Computed values

formula & symmetry & case & method & remark & result \\
\hline
Au & Fm-3m & freestanding 0.71 nm (111) film, thickness 3 ML, temperature 300 K, current direction [1-21] & r²SCAN & not checked against measurements & ballistic conductance per width 8.29 G₀/nm; ballistic conductance per cross-sectional area 0.898 ×10¹⁵ S/m²; ratio to the bulk's ballistic conductance per area 1.04; ratio to the bulk's conductivity (at the same constant relaxation time) 1.06 \\
an O vacancy in amorphous In-Zn oxide (In:Zn = 2:1) & - & 168-atom sample no. 3 & r2SCAN + transition-state theory & a learned potential made the glass; not checked against measurements; corrected for the glass's own relaxation; a lower path may be missing & activation energy of the defect's diffusivity (charge +2, 100 to 400 °C) 1.12 eV; log10 of the diffusivity's Arrhenius prefactor in cm²/s (charge +2, 100 to 400 °C) -0.7 \\
bixbyite In2O3 & Ia-3 & substitutional lithium on the indium site (Li_{In}), charge -2, on the In site with 6 O at 2.13 to 2.23 Å, atom: In with 6 O at 2.12 to 2.23 Å, 3.4 Å from the defect & r2SCAN ΔSCF & such values missed their lab check, which had only other elements & core-level In 3d binding-energy shift (relative to the same site in the perfect crystal) -0.87 eV; core-level In 3d binding-energy shift (relative to the mean over In's sites in the perfect crystal) -0.91 eV; initial-state part of the In 3d shift (relative to the same site in the perfect crystal) -0.87 eV; final-state (screening) part of the In 3d shift (relative to the same site in the perfect crystal) 0.00 eV \\
gas-phase reaction e + TaF4Cl → TaF3Cl + F⁺ + 2e & - & - & CCSD(T)//ωB97X-D3(BJ) & not checked against measurements & thermochemical threshold energy at 0 K 23.23 eV \\
V_O near the a-Al2O3/a-In3GaZn2O8 interface & - & 1.3 Å into the amorphous In3GaZn2O8 from interface 1, total charge 0, reaction: the O vacancy + H2 → 2 H on its cations & HISS & one path at one site in one model; an end point may not be fully relaxed; not checked against measurements & energy of the initial state relative to the neutral site alone and H2 in the gas 0.28 eV; energy of the transition state relative to the neutral site alone and H2 in the gas 0.96 eV; energy of the final state relative to the neutral site alone and H2 in the gas -0.70 eV \\
SiCl2 on hydroxylated monoclinic HfO2(-111) with 2.3 terminal and 2.3 bridging OH per nm² & - & associative (non-dissociative) adsorption at 0.76 nm⁻² & RPBE-D3//r2SCAN+rVV10 & not checked against measurements; at best metastable, as a reacted form is lower in r2SCAN+rVV10 & adsorption energy (negative if bound) -1.41 eV \\
orthorhombic Pca2₁ Hf0.5Zr0.5O2 & - & (101) film, in-plane biaxial strain -3%, a single quasi-random Hf16Zr16O64 configuration & r2SCAN+rVV10 & - & mean Born effective charge of Hf 5.25 e; mean Born effective charge of Zr 5.33 e; mean Born effective charge of O -2.64 e \\
amorphous indium zinc oxide with an atomic In:Zn ratio of 1:1 & - & In atom (neighbours O at 2.08, 2.15, 2.16 and 2.19 Å; H at 1.85 Å; nearest metal Zn at 2.97 Å; 1.85 Å from the defect) at an O vacancy holding two H (charge +2; as one H on metal and a hydroxyl; the missing O was bonded to 2 In and 1 Zn; nearest metals Zn at 1.9 Å, In at 2.0 Å, In at 2.3 Å, In at 3.2 Å and In at 3.4 Å) & r²SCAN & such values missed their lab check, which had only other elements; a learned potential made the glass & quadrupole coupling C_Q of ¹¹⁵In 104 MHz; field-gradient asymmetry η 0.34 \\
CoSi2 & Fm-3m & substitutional molybdenum on the silicon site (Mo_{Si}) & PBEsol & not checked against measurements & formation energy relative to that of Mo's most stable site (extreme Co-rich limit, where a native defect costs no energy) 0.36 eV; formation energy relative to that of Mo's most stable site (extreme Si-rich limit, where a native defect costs no energy) 0.78 eV; formation energy relative to that of Mo's most stable site (chemical potentials midway between their two extremes) 0.57 eV \\
amorphous phase of In-Ga-Zn-O with 2:2:1 cation stoichiometry & - & O atom (bonded to 1 In and 2 Ga; 2.03 Å from the defect) at interstitial H (charge -1; as a hydroxyl; nearest metals Ga at 2.3 Å, In at 2.7 Å, Ga at 2.9 Å, In at 2.9 Å and Ga at 2.9 Å) & r²SCAN & such values missed their lab check; a learned potential made the glass; metals trap two of the electrons, and in HSE06 such forms are almost never as stable as charge +1 & quadrupole coupling C_Q of ¹⁷O -3.23 MHz; field-gradient asymmetry η 0.87 \\
HfO2 in the tetragonal P42/nmc structure with Ba replacing 3.12% of the cations, charge-balanced by vacancies on 1.56% of the O sites & - & εxx = εyy = +2% referred to the polar phase's (111) plane, this phase's own lowest-energy orientation, one SQS realization, Hf31BaO63 & r2SCAN+rVV10 & the tetragonal cell is distorted, and is tetragonal only on average & effective coordination number of Ba 8.4; mean bond length of Ba 2.645 Å; effective coordination number of Hf 6.7; mean bond length of Hf 2.145 Å; effective coordination number of O 3.4; mean bond length of O 2.149 Å \\
gas-phase reaction ZnMe(NHiPr) → ZnMe + NHiPr & - & - & CCSD(T)//PBE0-D3(BJ) & not checked against measurements & bond dissociation enthalpy at 298 K 345.5 kJ/mol \\